With GGA-PBEsol, we obtain for Co1 Cu1 Fe1 Ge1 Sn1 (No. 51) a total magnetic moment per atom of 0.25 Bohr magnetons per atom.
With GGA-PBEsol, we obtain for a film, in (10-11) orientation, of Co2 Ni2 Pd1 (about 9 Å thick (on the ordered crystal's own axes), with Pt for the outermost Pd) a total magnetic moment per atom of 1.01 Bohr magnetons per atom.
Calculations on Pt1 S6 Sn1 V1 (No. 8) with rev-vdW-DF2 yield a total magnetic moment per atom of 0.11 Bohr magnetons per atom.
Calculations on Sc2ZrTiCo4 (P4/mmm) with GGA-PBEsol (remark: doubtful) yield a total magnetic moment per atom of 0.12 Bohr magnetons per atom.
With rVV10, we obtain for a 2D form of Cr1 S6 Sb2 (No. 12) (1 layer) a total magnetic moment per atom of 0.22 Bohr magnetons per atom.
Calculations on the Fe2 Mn1 Ni2 (0001) surface (No. 166) (4.0 Å film) with r²SCAN yield a total magnetic moment per atom of 2.38 Bohr magnetons per atom.
Calculations on a film, in (001) orientation, of Cr2 Rh5 (about 10 Å thick ({11-23} on the underlying hexagonal axes), with Au for the outermost Rh) with N12 (remark: doubtful) yield a total magnetic moment per atom of 0.14 Bohr magnetons per atom.
Calculations on a (110) film of EuIn4 (about 9 Å thick, with Tl for the outermost In) with r²SCAN yield a total magnetic moment per atom of 1.43 Bohr magnetons per atom.
Calculations on Be1 Cr2 Ru4 Sn1 (No. 123) with GGA-PBEsol yield a total magnetic moment per atom of 0.29 Bohr magnetons per atom.
Calculations on the Co1 Cr1 P2 (010) surface (No. 11) (10.7 Å film) with r²SCAN yield a total magnetic moment per atom of 0.38 Bohr magnetons per atom.
Calculations on Au2 Ho1 (No. 139) with PBEsol+U yield a total magnetic moment per atom of 1.35 Bohr magnetons per atom.
With HSE06, we obtain for the Co1 Cu2 Pt3 (110) surface (No. 25) (8.7 Å film) a total magnetic moment per atom of 0.51 Bohr magnetons per atom.
Calculations on the (010) surface of ScCr2Te4 (C2/m) (9.9 Å film) with HSE12s yield a total magnetic moment per atom of 1.00 Bohr magnetons per atom.
Calculations on the Mg2 Mn1 Se3 (100) surface (No. 44) (4.2 Å film) with HSE06 (remark: not the ground state) yield a total magnetic moment per atom of 0.83 Bohr magnetons per atom.
Calculations on the Ga1 Mn1 Ru1 Ta1 (110) surface (No. 216) (4.3 Å film) with GGA-PBEsol yield a total magnetic moment per atom of 0.58 Bohr magnetons per atom.
Calculations on a film, in (100) orientation, of Fe1 O6 Sb2 (about 9 Å thick, with Se for the outermost O) with HSE06 yield a total magnetic moment per atom of 0.44 Bohr magnetons per atom.